Computed values

Q: What does r2SCAN give for a neutral O vacancy (V_O) in PbFCl-type zirconium oxide sulfide?
A: The vacancy-induced change in total magnetic moment is 0.00 μ_B.

Q: What does r2SCAN give for U2RhSi3 (P6/mmm)?
A: The mean atomic volume is 19.4 Å³/atom.

Q: What does HSE06 give for triclinic ordered Ag2Te0.5Se2.5 (P-1, #2)?
A: The theoretical smallest valence-to-conduction band separation at the same k-point is 0.88 eV and the theoretical energy gap including spin-orbit interaction is 0.53 eV.

Task: estimate the r2SCAN result for a (012)-oriented orthorhombic ThFeAl4 surface (Pmma, #51).
Answer: work function 4.06 eV